First-principles data

When Mo3Ir [Pm-3n] is calculated with LAK (remark: not checked against measurements; the lattice has imaginary phonons at 295 K in one or more functionals), the Sharvin conductance per unit area through the (001) plane is 0.687 ×10¹⁵ S/m², the Sharvin conductance per unit area through the (110) plane is 0.747 ×10¹⁵ S/m², the Sharvin conductance per unit area through the (111) plane is 0.779 ×10¹⁵ S/m² and the ballistic conductance per area, mean over all planes is 0.744 ×10¹⁵ S/m². When Li2PtH2 [Immm] (structure optimized with r2SCAN, axes chosen so that c > b > a) is calculated with LAK, the Sharvin conductance per unit area through the (111) plane is 0.351 ×10¹⁵ S/m². When Li2AuIn [F-43m] is calculated with r2SCAN (remark: not checked against measurements), the Sharvin conductance per unit area through the (001) plane is 0.770 ×10¹⁵ S/m², the Sharvin conductance per unit area through the (110) plane is 0.749 ×10¹⁵ S/m², the Sharvin conductance per unit area through the (111) plane is 0.765 ×10¹⁵ S/m² and the ballistic conductance per area, mean over all planes is 0.760 ×10¹⁵ S/m². We ran PBEsol on LaGaBi2 [P6/mmm] (r2SCAN structure) (remark: without dispersion, so weakly bound layers or chains may lie too far apart) and found that its Sharvin conductance per unit area through the (0001) plane is 0.325 ×10¹⁵ S/m², its Sharvin conductance per unit area through the (10-10) plane is 0.178 ×10¹⁵ S/m², its Sharvin conductance per unit area through the (11-20) plane is 0.178 ×10¹⁵ S/m² and its Sharvin conductance per unit area through the (10-11) plane is 0.309 ×10¹⁵ S/m².